First-principles data

We ran HLE17 on K substituting for Ca in scheelite-type CaMoO4 (I41/a) (1 in 4) and found that its total spin magnetic moment of the cell is 1 Bohr magnetons and its maximum atom-resolved spin moment is 0.170 Bohr magnetons.
When neutral interstitial H in NaSrVF₆ (P312) (27-atom host supercell) is calculated with r2SCAN+D3(BJ)-ATM, the total spin magnetic moment of the cell is 7 Bohr magnetons and the maximum atom-resolved spin moment is 2.168 Bohr magnetons.
When a neutral In vacancy defect (site 1 of 3) in a sheet of ordered In₀.₈₇₅Ga₀.₁₂₅Se (32-atom host supercell) is calculated with r2SCAN+D3(BJ)-ATM (remark: doubtful), the total spin magnetic moment of the cell is 0.333 Bohr magnetons and the maximum atom-resolved spin moment is 0.045 Bohr magnetons.
When a neutral In vacancy defect (site 3 of 3) in ordered In₀.₆Ga₀.₄N (Cm) (30-atom host supercell) is calculated with LDA (remark: doubtful: the moment doesn't fit the electron count, so bands are partly filled on this k-mesh), the total spin magnetic moment of the cell is 2.751 Bohr magnetons and the maximum atom-resolved spin moment is 0.714 Bohr magnetons.
When Al substituting for C (site 1 of 2) in graphite (C) (P63/mmc) (1 in 48) is calculated with mBJ (remark: doubtful: the moment doesn't fit the electron count, so bands are partly filled on this k-mesh), the total spin magnetic moment of the cell is 1.381 Bohr magnetons and the maximum atom-resolved spin moment is 0.179 Bohr magnetons.
When Fe on the Ga site (site 1 of 6) in InGa₆P₃As₄ (R3m) (1 in every 18 substituted) is calculated with BEEF-vdW (remark: doubtful: the moment doesn't fit the electron count, so bands are partly filled on this k-mesh), the total spin magnetic moment of the cell is 4.488 Bohr magnetons and the maximum atom-resolved spin moment is 3.316 Bohr magnetons.
We ran HSE06 on Bi on the Be site in zinc-blende beryllium sulfide (6.25% Bi doping) (remark: doubtful) and found that its total spin magnetic moment of the cell is 0.250 Bohr magnetons and its maximum atom-resolved spin moment is 0.073 Bohr magnetons.
We ran r2SCAN+D3(BJ)-ATM on Zr substituting for In in chalcopyrite CuInS2 (I-42d) (1 in 8) and found that its total spin magnetic moment of the cell is 0.926 Bohr magnetons and its maximum atom-resolved spin moment is 0.434 Bohr magnetons.
We ran LDA on O on the F site (site 2 of 6) in BaRh₂F₁₂ (P1̄) (1 in every 24 substituted) (remark: doubtful: the moment doesn't fit the electron count, so bands are partly filled on this k-mesh) and found that its total spin magnetic moment of the cell is 8.817 Bohr magnetons and its maximum atom-resolved spin moment is 1.137 Bohr magnetons.
We ran r2SCAN+rVV10 on a neutral O vacancy defect (next to 2 Ta) in lead iron tantalate (Amm2) (30-atom host supercell) (remark: not the ground state) and found that its total spin magnetic moment of the cell is 13 Bohr magnetons and its maximum atom-resolved spin moment is 3.787 Bohr magnetons.
We ran PBEsol on Se substituting for Br (next to 1 Ca and 2 Pb) in a sheet of Ca2PbBr6 (1 in 18) and found that its total spin magnetic moment of the cell is 1 Bohr magnetons and its maximum atom-resolved spin moment is 0.363 Bohr magnetons.
We ran r2SCAN+rVV10 on Sn on the In site in antiperovskite Ti₃InN (1 in every 8 substituted) (remark: doubtful: the moment doesn't fit the electron count, so bands are partly filled on this k-mesh) and found that its total spin magnetic moment of the cell is 1.797 Bohr magnetons and its maximum atom-resolved spin moment is 0.474 Bohr magnetons.